transition-state theory on r2SCAN+rVV10 (no better than guessing on published processes) predicts that the initial uptake of tricarbonyl(2,3-dimethylbutadiene)ruthenium with no inhibitor on bare C54-TiSi2(001) versus methylated amorphous SiO2 (a model of SiOCH), with 2.8 Si-CH3 and 1.4 OH per nm² (precursor at 10 Pa) (remark: this method missed its lab check on sticking probabilities; first steps on ideal surfaces, not a film's selectivity; one patch of a glass that a learned potential made; the limits are for a further step that takes 1 s or no time; the slab has a lower form; the slab may have a lower form; this approach missed its lab check on selectivity; uptake on SiOCH may be too low; uptake on TiSi2(001) may be too high) has a lower limit of log10 of the uptake rate on TiSi2(001) over that on SiOCH (250 °C) of 12.0, a lower limit of log10 of the uptake rate on TiSi2(001) over that on SiOCH (350 °C) of 11.1, a upper limit of log10 of the uptake rate on TiSi2(001) over that on SiOCH (250 °C) of 13.6 and a upper limit of log10 of the uptake rate on TiSi2(001) over that on SiOCH (350 °C) of 13.7.